DFT results

Compound, System, Theory, Remark, "Threshold defect concentration (10% decrease in lattice thermal conductivity κ_lat, 300 K) [cm⁻³]", "Threshold defect concentration (50% decrease in lattice thermal conductivity κ_lat, 300 K) [cm⁻³]"
4H-silicon carbide, "Pt incorporated on the C sublattice, 4H, C(k) site, q = +2, free-carrier scattering neglected, directionally averaged", PBEsol (partly with r2SCAN force constants) + T-matrix and Boltzmann transport, "the same calculation in r2SCAN missed its lab check on dopants that give free carriers; the defect's scattering is probably a little low; from a small supercell, whose images affect the defect strongly", 1.4e+18, 2.5e+19